| formula | space group | case | method | volume [Å³/atom] |
|---|---|---|---|---|
| As1 Ba4 Bi1 O8 | Cmmm, orthorhombic | -1.5% uniaxial strain along [100] | r²SCAN | 16.6 |